DFT results

PBEsol gives a neutral silicon vacancy (site 2 of 5) in orthorhombic C7Si5 in No. 25 (supercell of 48 atoms, under silicon-rich conditions) a defect formation energy of -0.48 eV.

PBEsol+DMFT gives tetragonal CsF4Mn in No. 85 a long-time d-shell moment in the paramagnet (maximum over sites) of 3.924 μB and a maximum instantaneous local moment of a d shell of 3.975 μB.

r2SCAN gives rhombohedral Hf2Te3 in No. 148 an enthalpy of formation of -0.90 eV per atom.

LDA gives the (11-20) rhombohedral Ni6Pd surface in No. 166 (3.8 Å thick film) an electron work function of 4.68 eV.

r2SCAN predicts that a neutral zinc antisite on the strontium site (7-fold site) in triclinic AlSr3Zn3 in No. 2 (28-site supercell) has a mean outward relaxation of the nearest neighbours around the defect of 0.022 Å and a largest atomic shift in the host crystal of 1.807 Å.

r²SCAN+SOC predicts that Pd substituting for Pt (site 3 of 3) in La4Pt3Cu in Pmm2 (1 in 12) has a N(E) within ~0.4 eV of E_F of 0.755 states/eV per atom.

PBEsol gives the (100) surface of CdSn4Te5 in I4/m (14.8 Å film) an average nearest-neighbour interatomic distance of 2.982 Å, a slab thickness d between the centres of the outermost atoms of 13.72 Å and a shortest interatomic distance d_min of 2.899 Å.

PBEsol gives the (10-10) hexagonal LaMgPd surface in No. 189 (6.6 Å thick film) an electron work function of 2.81 eV.

PBEsol predicts that tetragonal FePt2Zn in No. 123 has a K_0 of 216 GPa.

optPBE-vdW gives a neutral Ge vacancy in TiPdGe in P-6m2 (36-atom cell) a N(E) within ~0.4 eV of E_F of 0.730 states/eV per atom.

PBEsol predicts that Hf substituting for Sn in Cu2ZnSnS4 in I-42m (20% Hf) has a calculated widest gap in the density of states around E_F of 0.287 eV and a calculated HOMO-LUMO energy gap ΔE_HL of 0.287 eV.

PBEsol gives orthorhombic O4RuW in No. 65 a mean atomic volume of 10.7 Å³ per atom.

rVV10 predicts that In substituting for Ge (next to 1 Ge and 3 P) in Ge3AsP2 in C2/m (1 in 18) has a ΔE_sub of 0.31 eV.

PBEsol predicts that W2MoVO8 in Cmm2 has a Debye temperature (elastic) of 598.0 K.

HISS+SOC predicts that the (100) tetragonal Li3NbO4 surface in No. 139 (8.2 Å thick film) has a CBM depth below vacuum of 2.62 eV.

r2SCAN gives substitutional silver on the tungsten site in D019 Ir3W in No. 194 (sublattice concentration 1/6) a N(E) within ~0.4 eV of E_F of 0.530 states/eV per atom.

r2SCAN gives substitutional germanium on the gallium site in orthorhombic GaPt2Ti in No. 59 (sublattice concentration 1/8) a N(E) within ~0.4 eV of E_F of 0.522 states/eV per atom.

PBEsol predicts that the (001) tetragonal CdS surface in No. 136 (10.4 Å thick film) has an ionization energy of 5.87 eV. Experimentally, CdS (P63mc) has an ionisation energy of 7.21 eV.

WC predicts that InAl9Sb10 in P1 has a calculated widest gap in the density of states around E_F of 1.016 eV and a calculated HOMO-LUMO energy gap ΔE_HL of 1.016 eV.

PBEsol gives substitutional indium on the aluminum site in tetragonal AlPd4Sr2Zn3 in No. 115 (sublattice concentration 1/4) a N(E) within ~0.4 eV of E_F of 0.398 states/eV per atom.

PBEsol predicts that tetragonal BaFe2Si2 in No. 139 has an enthalpy of formation of -0.37 eV per atom.

PBEsol gives the (10-10) α-NiS surface in No. 194 (8.8 Å thick film) a γ_surf of 0.64 J/m².

HSE06 predicts that the (101) tetragonal Sb2SiV4 surface in No. 140 (10.5 Å thick film) (remark: doubtful: it includes the strain energy of another functional's geometry) has a γ_surf of 1.57 J/m².

PBEsol gives the (001) orthorhombic In2IrSr surface in No. 63 (16.1 Å thick film) a N(E) within ~0.2 eV of E_F of 0.529 states/eV per atom.

PBEsol+DMFT predicts that orthorhombic Mo8Nb3W in No. 71 has a long-time d-shell moment in the paramagnet (maximum over sites) of 0.067 μB, a maximum instantaneous local moment of a d shell of 1.746 μB and a quasiparticle mass enhancement of 1.082.

LDA predicts that Li substituting for Mg (next to 1 Au, 8 Mg and 3 Pt) in Mg7Pt2Au2 in Imm2 (7.14% Li) has a N(E) within ~0.4 eV of E_F of 0.338 states/eV per atom.

PBEsol gives neutral interstitial strontium in monoclinic Pd7Si2Sr3 in No. 12 (relative to the pure elements, supercell of 36 atoms) a defect formation energy of 4.17 eV.

r2SCAN gives rhombohedral Co3NiTaZr in No. 160 (remark: doubtful: the average over energy may be far from the value at the Fermi level itself, and can even change the other way) a N(E) within ~0.4 eV of E_F of 1.077 states/eV per atom.

r²SCAN+rVV10 gives a neutral B interstitial in CoGa5 in I4/mcm (24-atom cell, Co-rich) a defect formation energy of 1.41 eV.

r2SCAN predicts that the (11-20) rhombohedral ordered In0.75Ga0.25Te surface in No. 166 (10.7 Å thick film) has a N(E) within ~0.2 eV of E_F of 0.150 states/eV per atom.

HSE06 gives hexagonal AlCrN2Ti4 in No. 187 a calculated energy gap of 0.00 eV.

LDA gives the (10-10) surface of CaCdPb in P-62m (13.3 Å film) an electron work function of 2.76 eV.